optB88-vdW//PBE0-D3(BJ) run on the gas-phase reaction CH3NNH → CH3NN + H (remark: not checked against measurements) finished: enthalpy change for the reaction at 298 K = 265.7 kJ mol⁻¹
ωB97M(2)//PBE0-D3(BJ) run on gas-phase reaction Al(C2H5)2(hfac) → Al(C2H5)(hfac) + C2H5, hfac: hexafluoroacetylacetonate (remark: not checked against measurements) finished: enthalpy change for the reaction at 298 K = 243.5 kJ mol⁻¹
ωB97M-V//ωB97X-D3(BJ) run on TiI3 + SiH3I abstraction channel of the gas-phase TiI4 + SiH3 reaction (remark: this method missed its lab check on transition metals' reaction enthalpies) finished: molar reaction enthalpy ΔrH at T = 298 K = -118.3 kJ mol⁻¹, reaction free energy ΔG at 100 °C and 1 bar = -128.3 kJ mol⁻¹, reaction free energy ΔG at 200 °C and 1 bar = -131.5 kJ mol⁻¹, reaction free energy ΔG at 300 °C and 1 bar = -134.7 kJ mol⁻¹, reaction free energy ΔG at 400 °C and 1 bar = -138.0 kJ mol⁻¹
PBE0-D3(BJ) run on gas-phase reaction CH3N(CH3)CH2CH2NCH2 → CH3N(CH3)CHCH2 + CH2NH (remark: not checked against measurements) finished: enthalpy change for the reaction at 298 K = 61.3 kJ mol⁻¹, reaction entropy at 298 K and 1 bar = 175 J/(mol K)
optB88-vdW//PBE0-D3(BJ) run on gas-phase reaction WBr3 → WBr2 + Br (remark: not checked against measurements; a ground state's spin is unsure) finished: enthalpy change for the reaction at 298 K = 375.8 kJ mol⁻¹
PBE0-D3(BJ)//ωB97X-D3(BJ) run on gas-phase ligand exchange Rh(acac)3 + BH3 → RhH(acac)2 + BH2OC(CH3)(CHC(CH3)(O)), acac: acetylacetonate (remark: not checked against measurements) finished: molar reaction enthalpy ΔrH at T = 298 K = -123.3 kJ mol⁻¹
optB88-vdW//PBE0-D3(BJ) run on gas-phase reaction Sc(Me-amd)3 → Sc(CH3NC(CH3)NCH2)(Me-amd) + HMe-amd, HMe-amd: N,N'-dimethylacetamidine, Me-amd: N,N'-dimethylacetamidinate (remark: not checked against measurements) finished: enthalpy change for the reaction at 298 K = 281.0 kJ mol⁻¹
PW6B95-D3(BJ)//ωB97X-D3(BJ) run on exchange reaction Ga(C2H5)3(g) + SiH2Cl2(g) → Ga(C2H5)2Cl(g) + SiH2ClCH2CH3(g) (remark: not checked against measurements) finished: molar reaction enthalpy ΔrH at T = 298 K = -74.6 kJ mol⁻¹
PW6B95-D3(BJ)//ωB97X-D3(BJ) run on gas-phase abstraction Ru(C6H6)(chd) + H → Ru(cyclo[CH2CHCHCHCHCH])(C6H6) + H2, chd: 1,3-cyclohexadiene (remark: the same calculation in ωB97M-V missed its lab check on transition metals' reaction enthalpies) finished: molar reaction enthalpy ΔrH at T = 298 K = -84.4 kJ mol⁻¹
r2SCAN-D4//PBE0-D3(BJ) run on gas-phase reaction HfBr4 + NH3 → HfBr3(NH2) + HBr (remark: not checked against measurements) finished: ΔH(298 K) of reaction = 74.2 kJ mol⁻¹
CCSD(T)//PBE0-D3(BJ) run on gas-phase reaction CdEt2 → CdHEt + C2H4 (remark: not checked against measurements) finished: ΔH(298 K) of reaction = 90.1 kJ mol⁻¹
PBE0-D3(BJ) run on gas-phase reaction CH3CHCHC(CH3)O → CH3CHCHCO + CH3 finished: enthalpy change for the reaction at 298 K = 339.3 kJ mol⁻¹, reaction entropy at 298 K and 1 bar = 177 J/(mol K)
r2SCAN-D4//ωB97X-D3(BJ) run on the gas-phase ligand exchange YCl3 + Al(CH3)3 → Y(CH3)Cl2 + Al(CH3)2Cl (remark: not checked against measurements) finished: molar reaction enthalpy ΔrH at T = 298 K = 64.4 kJ mol⁻¹
RPBE//PBE0-D3(BJ) run on gas-phase reaction Al(CH2CHCH2)(N(CH3)2)2 → Al(CH2CHCH2)(N(CH3)2) + N(CH3)2 (remark: not checked against measurements) finished: enthalpy change for the reaction at 298 K = 306.7 kJ mol⁻¹
ωB97M-V//ωB97X-D3(BJ) run on PtF5 + SiH3F abstraction channel of the gas-phase PtF6 + SiH3 reaction (remark: this method missed its lab check on transition metals' reaction enthalpies; strong spin-orbit coupling is left out) finished: molar reaction enthalpy ΔrH at T = 298 K = -460.2 kJ mol⁻¹, reaction free energy ΔG at 100 °C and 1 bar = -468.6 kJ mol⁻¹, reaction free energy ΔG at 200 °C and 1 bar = -470.4 kJ mol⁻¹, reaction free energy ΔG at 300 °C and 1 bar = -472.1 kJ mol⁻¹, reaction free energy ΔG at 400 °C and 1 bar = -473.6 kJ mol⁻¹
PW6B95-D3(BJ)//ωB97X-D3(BJ) run on the gas-phase insertion Al(CH3)3 + SiH2 → Al(SiH2CH3)(CH3)2 finished: molar reaction enthalpy ΔrH at T = 298 K = -224.8 kJ mol⁻¹
r2SCAN-D4//ωB97X-D3(BJ) run on gas-phase reaction MoOF4 + Si(OH)(CH3)(OSiH3)2 → Mo(OSi(CH3)(OSiH3)2)(OH)F4, second reactant: a molecular model of a silanol beside a methyl; surface modeled: a low-k organosilicate (remark: not checked against measurements) finished: molar reaction enthalpy ΔrH at T = 298 K = -14.5 kJ mol⁻¹
CCSD(T)//PBE0-D3(BJ) run on the gas-phase reaction AlH2Cl → AlCl + H2 (remark: not checked against measurements) finished: enthalpy change for the reaction at 298 K = 66.3 kJ mol⁻¹
r2SCAN-D4//ωB97X-D3(BJ) run on the gas-phase protolysis NiCp2 + HI → NiCpI + CpH (remark: the same calculation in ωB97M-V missed its lab check on transition metals' reaction enthalpies) finished: molar reaction enthalpy ΔrH at T = 298 K = -7.2 kJ mol⁻¹
CCSD(T)//ωB97X-D3(BJ) run on gas-phase protolysis Al(CH3CH(CH3)O)(CH3)2 + HI → Al(CH3)2I + CH3CH(CH3)OH finished: molar reaction enthalpy ΔrH at T = 298 K = -14.2 kJ mol⁻¹
CCSD(T)//PBE0-D3(BJ) run on gas-phase reaction InMe2(dmp) + H2O → InMe2(OH) + NMe2Pr, dmp: 3-dimethylaminopropyl (remark: not checked against measurements) finished: ΔH(298 K) of reaction = 6.2 kJ mol⁻¹
ωB97M-V//PBE0-D3(BJ) run on gas-phase reaction CH3CH(CH3)NH2 → CH3CHCH3 + NH2 (remark: not checked against measurements) finished: enthalpy change for the reaction at 298 K = 357.5 kJ mol⁻¹
r2SCAN-D4//PBE0-D3(BJ) run on gas-phase reaction AlEt3 → AlHEt2 + C2H4 (remark: not checked against measurements) finished: ΔH(298 K) of reaction = 126.9 kJ mol⁻¹
CCSD(T)//PBE0-D3(BJ) run on gas-phase reaction CH3NHCHCH2 → CH2CHNH + CH3 finished: enthalpy change for the reaction at 298 K = 293.3 kJ mol⁻¹
CCSD(T)//ωB97X-D3(BJ) run on exchange reaction SiCl4(g) + Zn(C2H5)2(g) → SiCl3CH2CH3(g) + Zn(C2H5)Cl(g) (remark: not checked against measurements) finished: molar reaction enthalpy ΔrH at T = 298 K = -98.9 kJ mol⁻¹
PBE0-D3(BJ) run on gas-phase reaction WOF → WF + O (remark: not checked against measurements) finished: enthalpy change for the reaction at 298 K = 722.6 kJ mol⁻¹, reaction entropy at 298 K and 1 bar = 119 J/(mol K)
r2SCAN-D4//ωB97X-D3(BJ) run on the gas-phase ligand exchange ScCp2Cl + BH3 → ScHCp2 + BH2Cl (remark: not checked against measurements) finished: molar reaction enthalpy ΔrH at T = 298 K = 118.5 kJ mol⁻¹
PBE0-D3(BJ) run on the gas-phase reaction B(OiPr)3 → B(OH)(OiPr)2 + propene (remark: not checked against measurements) finished: ΔH(298 K) of reaction = 70.6 kJ mol⁻¹, reaction entropy at 298 K and 1 bar = 193 J/(mol K)
ωB97M(2)//PBE0-D3(BJ) run on gas-phase reaction O3 → O2 + O (remark: not checked against measurements) finished: enthalpy change for the reaction at 298 K = 73.6 kJ mol⁻¹
ωB97M-V//PBE0-D3(BJ) run on gas-phase reaction B(OtBu)3 + HF → BF(OtBu)2 + tBuOH (remark: not checked against measurements) finished: ΔH(298 K) of reaction = -18.2 kJ mol⁻¹, reaction free energy at 298 K and 1 bar = -35 kJ mol⁻¹, reaction free energy at 500 K and 1 bar = -48 kJ mol⁻¹, reaction free energy at 700 K and 1 bar = -61 kJ mol⁻¹
r2SCAN-D4//PBE0-D3(BJ) run on gas-phase reaction ScF3 + H2O → ScF2(OH) + HF (remark: not checked against measurements) finished: ΔH(298 K) of reaction = 54.8 kJ mol⁻¹
PBE0-D3(BJ) run on gas-phase reaction La(acac)3 + H2O → La(OH)(acac)2 + Hacac, acac: acetylacetonato (remark: not checked against measurements) finished: ΔH(298 K) of reaction = 76.4 kJ mol⁻¹, reaction entropy at 298 K and 1 bar = 51 J/(mol K)